With PBEsol, we obtain for HgCu₂GeTe₄ [Ama2] an average DOS within approximately ±0.4 eV of the Fermi level of 0.377 states/eV per atom and an E − E(I-42m ordering) of 46.08 meV atom⁻¹.
With r2SCAN, we obtain for NaMnO2 [P2/c] (-1.5% uniaxial strain along [001]) a magnetic moment per atom of 0.00 μB/atom.